Calculated properties

crystal	system	method	remark	result
gaseous C2HF	name: fluoroacetylene	G0W0@ωB97X-D3(BJ)//ωB97X-D3(BJ)	-	ionization energy of occupied level 1, counted from the highest, degenerate levels grouped 11.4 eV; ionization energy of occupied level 2, counted from the highest, degenerate levels grouped 18.3 eV; ionization energy of occupied level 3, counted from the highest, degenerate levels grouped 18.3 eV
gaseous RuO2I	name: iododioxoruthenium	G0W0@ωB97X-D3(BJ)//ωB97X-D3(BJ)	not checked against measurements	ionization energy of occupied level 1, counted from the highest, degenerate levels grouped 9.9 eV; ionization energy of occupied level 2, counted from the highest, degenerate levels grouped 10.1 eV; ionization energy of occupied level 3, counted from the highest, degenerate levels grouped 10.6 eV; ionization energy of occupied level 4, counted from the highest, degenerate levels grouped 10.6 eV; ionization energy of occupied level 5, counted from the highest, degenerate levels grouped 11.8 eV; ionization energy of occupied level 6, counted from the highest, degenerate levels grouped 12.1 eV
gaseous NiCl2(tmeda)	name: dichloro(tetramethylethylenediamine)nickel	G0W0@ωB97X-D3(BJ)//ωB97X-D3(BJ)	not checked against measurements	ionization energy of occupied level 1, counted from the highest, degenerate levels grouped 9.2 eV; ionization energy of occupied level 2, counted from the highest, degenerate levels grouped 9.3 eV; ionization energy of occupied level 3, counted from the highest, degenerate levels grouped 9.6 eV; ionization energy of occupied level 4, counted from the highest, degenerate levels grouped 9.7 eV; ionization energy of occupied level 5, counted from the highest, degenerate levels grouped 10.1 eV; ionization energy of occupied level 6, counted from the highest, degenerate levels grouped 10.1 eV
gaseous CuMe2	name: dimethylcopper	G0W0@ωB97X-D3(BJ)//ωB97X-D3(BJ)	not checked against measurements	ionization energy of occupied level 1, counted from the highest, degenerate levels grouped 8.5 eV; ionization energy of occupied level 2, counted from the highest, degenerate levels grouped 9.2 eV; ionization energy of occupied level 3, counted from the highest, degenerate levels grouped 9.9 eV; ionization energy of occupied level 4, counted from the highest, degenerate levels grouped 10.1 eV; ionization energy of occupied level 5, counted from the highest, degenerate levels grouped 10.6 eV; ionization energy of occupied level 6, counted from the highest, degenerate levels grouped 10.9 eV
gaseous SiI	name: iodosilylidyne radical	G0W0@ωB97X-D3(BJ)//ωB97X-D3(BJ)	not checked against measurements	ionization energy of occupied level 1, counted from the highest, degenerate levels grouped 7.4 eV; ionization energy of occupied level 2, counted from the highest, degenerate levels grouped 10.2 eV; ionization energy of occupied level 3, counted from the highest, degenerate levels grouped 10.6 eV; ionization energy of occupied level 4, counted from the highest, degenerate levels grouped 10.7 eV; ionization energy of occupied level 5, counted from the highest, degenerate levels grouped 14.7 eV; ionization energy of occupied level 6, counted from the highest, degenerate levels grouped 15.5 eV
gaseous Zn(OAc)	name: (acetato)zinc	G0W0@ωB97X-D3(BJ)//ωB97X-D3(BJ)	not checked against measurements	ionization energy of occupied level 1, counted from the highest, degenerate levels grouped 8.2 eV; ionization energy of occupied level 2, counted from the highest, degenerate levels grouped 10.6 eV; ionization energy of occupied level 3, counted from the highest, degenerate levels grouped 10.9 eV; ionization energy of occupied level 4, counted from the highest, degenerate levels grouped 11.2 eV; ionization energy of occupied level 5, counted from the highest, degenerate levels grouped 11.9 eV; ionization energy of occupied level 6, counted from the highest, degenerate levels grouped 12.4 eV